DFT results

According to DD-PBE0 on HSE06 geometries, the vacancy-As pair (V_Ge–As_Ge) in Ge-I (measured cell parameters, net charge -2, electron spin 1/2, defect symmetry close to Cs) (remark: probably depends on the cell's size; sensitive to the k-mesh) has a total spin population on the As atoms of 0.01 electrons and a total spin population on the Ge atoms of 0.99 electrons. At the DFT-HSE06 level, the H-S pair (H_i–S_As) in cubic GaAs (q = +1, S = 1/2, approximately C_3v symmetry) (remark: this charge is never the stable one) shows a total spin population on the As atoms of 0.19 electrons, a total spin population on the Ga atoms of 0.24 electrons, a total spin population on the H atoms of 0.24 electrons and a total spin population on the S atoms of 0.33 electrons.